Simulation summary

| Compound | Space group | System | Functional | Remark | Result |
|---|---|---|---|---|---|
| ordered In0.2Ga0.8P0.4Sb0.6 | R3m | biaxially strained by -0.75% in the (0001) plane | PET-OMat-S (machine-learned potential) | - | energy relative to the unstrained structure 1.078 meV/atom; average in-plane normal stress (+ tensile, − compressive) -0.873 GPa |
| ordered AlTe0.5Se0.25S0.25 | P3m1 | biaxially strained by -3% in the (0001) plane | PBE+D3 | - | energy relative to the unstrained structure 15.74 meV/atom; average in-plane normal stress (+ tensile, − compressive) -3.224 GPa |
| NaCl-type sodium hydride | - | ε_[001] = +2.4%, uniaxial | PET-OMat-S (machine-learned potential) | - | energy relative to the unstrained structure 0.964 meV/atom; σ (uniaxial, tension positive) 0.896 GPa |
| PtNi3Ge2Si2 | Pm | ε_[001] = +3%, uniaxial | MACE-MPA-0 (machine-learned potential) | - | energy relative to the unstrained structure 4.122 meV/atom; σ (uniaxial, tension positive) 3.247 GPa |
| scandium tantalum carbide ScTaC2 | R-3m | biaxially strained by -0.8% in the (0001) plane | PET-OMAD-S (machine-learned potential) | - | energy relative to the unstrained structure 2.279 meV/atom; average in-plane normal stress (+ tensile, − compressive) -4.035 GPa |
| ordered Zr0.5Ti0.5S2 | P-3m1 | biaxially strained by +3% in the (0001) plane | SevenNet-0+D3(BJ) (machine-learned potential) | - | energy relative to the unstrained structure 16.25 meV/atom; average in-plane normal stress (+ tensile, − compressive) 4.245 GPa |
| SnGe2N4 | Imma | (001) in-plane biaxial strain of +2%, no out-of-plane cell relaxation | PET-OMAD-S (machine-learned potential) | - | energy relative to the unstrained structure 11.78 meV/atom; average in-plane normal stress (+ tensile, − compressive) 8.315 GPa |
| cobalt nickel silicide CoNi4Si10 | I4/m | (001) in-plane biaxial strain of +2%, no out-of-plane cell relaxation | r²SCAN | doubtful | energy relative to the unstrained structure 11.37 meV/atom |